Computed values

Task: estimate the r²SCAN result for the (001) facet of Cu$_{2}$Ti [Cmcm] (6.5 Å film).
Answer: mean density of states in a window of roughly ±0.2 eV centred on E$_{F}$ 0.803 states/eV per atom

Task: estimate the GGA-PBE result for the (10$\bar{1}$0) facet of 1T-palladium ditelluride (7.1 Å film).
Answer: mean density of states in a window of roughly ±0.2 eV centred on E$_{F}$ 0.255 states/eV per atom

Task: estimate the rSCAN result for the (11$\bar{2}$0) facet of AlB$_{2}$ (aluminium diboride) [P6/mmm] (6.0 Å film).
Answer: mean density of states in a window of roughly ±0.2 eV centred on E$_{F}$ 0.211 states/eV per atom

Q: What does GGA-PBEsol give for the (110) facet of NiCoGeSi [Pmm2] (4.4 Å film) (remark: doubtful: the cells may differ in a second way, such as a distortion that only some of them made, so their differences needn't come from the stated change)?
A: The mean density of states in a window of roughly ±0.2 eV centred on E$_{F}$ is 0.897 states/eV per atom.

Q: What does r²SCAN give for the (001) facet of B1 niobium(IV) carbide (9.0 Å film)?
A: The mean density of states in a window of roughly ±0.2 eV centred on E$_{F}$ is 0.367 states/eV per atom.

Task: estimate the LDA result for Cu$_{2}$Pt [I4/mmm].
Answer: mean density of states in a window of roughly ±0.2 eV centred on E$_{F}$ 0.369 states/eV per atom and avg. Fermi velocity v$_{F}$ 7.978 10⁵ m/s

Q: What does r²SCAN give for a (010) film of FeSb$_{2}$ (iron diantimonide) (about 13 Å thick, with Sn for the outermost Sb)?
A: The mean density of states in a window of roughly ±0.2 eV centred on E$_{F}$ is 0.532 states/eV per atom, the spin polarisation of the electronic states near the Fermi level is 13.17 % and the highest spin moment of any atom is 2.166 μ_B.

Q: What does LDA give for the (100) surface of NbNiAl2 [I-4m2] (3.8 Å film) (remark: doubtful)?
A: The mean density of states in a window of roughly ±0.2 eV centred on E$_{F}$ is 0.648 states/eV per atom.

Q: What does r²SCAN give for the (100) facet of rutile tungsten(IV) oxide (12.5 Å film)?
A: The mean density of states in a window of roughly ±0.2 eV centred on E$_{F}$ is 0.255 states/eV per atom.

Q: What does GGA-PBEsol give for ordered RuP$_{0.5}$As$_{0.5}$ [Pmn2$_{1}$]?
A: The mean density of states in a window of roughly ±0.2 eV centred on E$_{F}$ is 0.587 states/eV per atom.

Q: What does r²SCAN give for the (100) facet of Ti$_{3}$CN$_{2}$ [C2/m] (13.5 Å film)?
A: The mean density of states in a window of roughly ±0.2 eV centred on E$_{F}$ is 0.343 states/eV per atom.

Q: What does GGA-PBE give for NbSe$_{2}$ (niobium(IV) selenide) [P6$_{3}$/mmc]?
A: The mean density of states in a window of roughly ±0.2 eV centred on E$_{F}$ is 0.849 states/eV per atom.

Q: What does GGA-PBE give for the (10-10) surface of Li6AgZn [R-3m] (3.9 Å film)?
A: The mean density of states in a window of roughly ±0.2 eV centred on E$_{F}$ is 0.449 states/eV per atom.

Task: estimate the revPBE result for hcp copper [P6$_{3}$/mmc].
Answer: mean density of states in a window of roughly ±0.2 eV centred on E$_{F}$ 0.339 states/eV per atom and avg. Fermi velocity v$_{F}$ 9.503 10⁵ m/s

Task: estimate the LDA result for a (100) film of Co4Pd3 (about 10 Å thick ({211} on the underlying cubic axes)).
Answer: mean density of states in a window of roughly ±0.2 eV centred on E$_{F}$ 1.098 states/eV per atom, spin polarisation of the electronic states near the Fermi level -70.38 % and highest spin moment of any atom 1.856 μ_B

Q: What does GGA-PBE give for the (100) surface of HfV3 [Cmmm] (9.2 Å film)?
A: The mean density of states in a window of roughly ±0.2 eV centred on E$_{F}$ is 1.327 states/eV per atom.